First-principles data

[r2SCAN ΔSCF on r2SCAN+rVV10 geometries] fluorinated (-111) face of monoclinic-phase HfO2 carrying 18.3 fluorine atoms per square nanometer, surface Hf atom (bonded to 4 F and 4 O; 2.2 Å below the adsorbate-free surface's top heavy atom; one of 2 alike) beside intact adsorbed CoCp(CO)2, areal coverage of 0.76 per square nanometer (remark: its lab check passed, but had no case like this; the surface is metastable, as it has a lower form; a bond of the surface opens; less sure for a transition metal in a compound): Hf 4f7/2 BE shift from the substrate line (initial-state part only) = 0.60 eV